Ta3Ge2Si4 (Fmm2) was studied in WC, where its DOS near E_F (about ±0.2 eV) equals 0.271 states/eV per atom.
Within r2SCAN+rVV10, InB2N2Sb (P3m1) (P = 1.5 GPa) is found to have a DOS near E_F (about ±0.2 eV) of 0.123 states/eV per atom.
Within optB88-vdW, delta-TaN (Fm-3m) is found to have a DOS near E_F (about ±0.2 eV) of 0.377 states/eV per atom and a Fermi-surface average of v_F of 10.14 10⁵ m/s.
Within PBEsol, MoCd6 (Fm-3m) (remark: doubtful) is found to have a DOS near E_F (about ±0.2 eV) of 0.496 states/eV per atom and a spin polarization near E_F of -23.33 %.
Within SCAN, SnGe2Si5 (P3m1) (at 6 GPa) is found to have a DOS near E_F (about ±0.2 eV) of 0.111 states/eV per atom.
ScTaNO (P-6m2) (constrained to the ScTaCO lattice) was studied in TPSS, where its DOS near E_F (about ±0.2 eV) equals 0.653 states/eV per atom.
Within PBE, TiTaSi2 (P-6m2) is found to have a DOS near E_F (about ±0.2 eV) of 0.456 states/eV per atom and a Fermi-surface average of v_F of 6.221 10⁵ m/s.
LaCu2 (P6/mmm) (-1% equibiaxial strain in (11-20)) was studied in PBE+D3, where its DOS near E_F (about ±0.2 eV) equals 0.585 states/eV per atom and its Fermi-surface average of v_F equals 5.510 10⁵ m/s.